Calculated properties

ωB97M-V//r2SCAN+rVV10 with a CCSD(T) cluster correction predicts that the reaction GeH4(g) + H* → GeH3* + H2(g) (exchange with a surface group; the molecule's Ge atom gives one of its own H atoms to the leaving group, and takes the surface's) at a surface Si atom at a step's edge on H-covered Si(001)-2×1 with unrebonded SB steps (4.73 nm² cell) (remark: not checked against measurements) has an adsorption energy before reaction, E(adsorbed) − E(separated) of -0.26 eV, a net reaction energy including product desorption, from separated reactants to separated products of -0.16 eV, an E_rxn with the gaseous product still adsorbed, relative to the separated reactants of -0.20 eV and an energy needed to release the adsorbed product into the gas phase of 0.04 eV.